Calculations on a sheet of trigonal PbBrI (P3m1, trigonal) (1 layer) with rev-vdW-DF2 (remark: doubtful) yield an ionisation energy of 6.71 eV.
Calculations on a (110) film of aluminium arsenide (AlAs) (about 8 Å thick, with P for the outermost As) with BLYP yield an ionisation energy of 5.31 eV.
Calculations on the (100) face of tetragonal silver indium diselenide (AgInSe₂) (P4/nmm, tetragonal) (7.9 Å film) with DFT (PBEsol) yield an ionisation energy of 4.69 eV.
With DFT-LDA, we obtain for the (100) face of tetragonal zirconium oxide sulfide (P4/nmm, tetragonal) (7.2 Å film) an ionisation energy of 6.19 eV.
With PBE+D3(BJ), we obtain for a sheet of Janus SnSSe (P3m1, trigonal) (4 layers) (remark: doubtful) an ionisation energy of 6.36 eV.
Calculations on a sheet of 4H-tin(IV) sulfide (P6₃mc, hexagonal) (4 layers) with PBE+D3(BJ) (remark: doubtful) yield an ionisation energy of 6.61 eV. In the lab, SnS2 (P-3m1) shows an ionisation energy of 6.44 eV (single crystal, 300 K, slight surface contamination, possible band bending, XPS).
Calculations on the (11-20) face of wurtzite gallium(III) phosphide (5.8 Å film) with HSE06@PBE yield an ionisation energy of 6.12 eV. Experiment gives GaP (F-43m) an ionisation energy of 5.86 eV.
With r²SCAN+D4, we obtain for a sheet of Bi2In2As3Br3 (Cm) (1 layer) (remark: doubtful) an ionisation energy of 5.43 eV.